Simulation summary

## Co8 Fe3 Pd1 (P2/m, monoclinic)
GGA-PBEsol results
unit-cell parameter a: 5.001 Å
unit-cell edge length b: 3.514 Å
c-axis lattice parameter: 7.903 Å
theoretical density: 9.392 g/cc
mean nearest-neighbour distance: 2.439 Å
β angle of the conventional unit cell: 108.4 deg

## half-Heusler TiPdSn (F-43m, cubic)
PET-MAD-S 1.6 (machine-learned potential) results
mean atomic volume: 19.6 Å3/atom

## Zr2Ge2SO (P4mm)
MACE-MPA-0 (machine-learned potential) results
mean atomic volume: 16.2 Å3/atom

## rhombohedral potassium metaniobate, ε_[11-20] = -2.4%, uniaxial
GGA-PBE results
c-axis lattice parameter: 7.092 Å
theoretical density: 4.464 g/cc
mean nearest-neighbour distance: 2.067 Å
distance from O to its farthest first-shell neighbor: 1.938 Å
experiment: unstrained KNbO3 (Amm2): density 4.59 g/cm³ (298 K)